First-principles data

amorphous InGaZnO4 (a-InGaZnO4), Zn atom (bonded to 4 O; 3.35 Å from the defect) at an O vacancy holding one H (charge +1; as H on metal; the missing O was bonded to 1 In and 2 Ga; nearest metals Ga at 1.9 Å, Ga at 2.1 Å, In at 2.3 Å, Zn at 2.8 Å and Zn at 3.1 Å)
functional: r2SCAN meta-GGA
remark: not checked against measurements; a learned potential made the glass; includes a lasting rearrangement of the glass; without the cell's charged background, about 0.2 eV higher per unit of positive charge; with the core hole its sign may differ
ΔE_B(Zn 1s, initial state) with respect to the pristine-film Zn average: 0.30 eV
Zn 1s binding energy shift in the initial-state approximation, relative to the same atom without the defect: -0.07 eV